DFT results

PBE+D3(BJ) gives TaVO₅ [P2₁/m, No. 11] (remark: doubtful: the cell's symmetry or starting geometry may have kept it from a lower structure) a conduction-band effective mass of 1.71 m_0.

DFT (PBE) predicts that ordered Mg₀.₅Zn₀.₅Se [P4̄m2, No. 115] (+1% biaxial strain in the (100) plane) has a conduction-band effective mass of 0.14 m_0.

revTPSS predicts that Pb₂CuO₂Br [R3̄m, No. 166] has a conduction-band effective mass of 0.60 m_0.

DFT (PBEsol) gives LaBiAl₂O₆ [Imm2, No. 44] a conduction-band effective mass of 0.32 m_0.

DFT (PBEsol) predicts that PbY₂ZrO₆ [R32, No. 155] has a conduction-band effective mass of 0.94 m_0.

vdW-DF-C09 gives Ba₂SrTi₃O₉ [Cmmm, No. 65] (+2% biaxial strain in the (001) plane) a conduction-band effective mass of 0.58 m_0.

GLLB-SC predicts that Cd₃Zn₃STe₅ [Cm, No. 8] has a conduction-band effective mass of 0.11 m_0.

DFT (r2SCAN) gives ilmenite-type MgSnO3 [R-3] a conduction-band effective mass of 0.32 m_0.